Compound, Space group, Case, Theory, Result
SrNi2Al3, Cmcm, -, r2SCAN, root-mean-square Fermi velocity 4.19 10⁵ m/s; plasma frequency along a 3.32 eV; plasma frequency along b 3.27 eV; plasma frequency along c 3.52 eV
Al5 As3 S3, Pna2_1, -, r2SCAN+rVV10, shear modulus 32 GPa; Young's modulus 80 GPa
La-Ni-Sn compound LaNiSn2, Cmcm, "(001) slab, no spin", r2SCAN, work function 3.99 eV
Re1 Se1 Te1, P-1, -, r2SCAN+rVV10, density 9.30 g/cm³; cohesive energy 4.70 eV/atom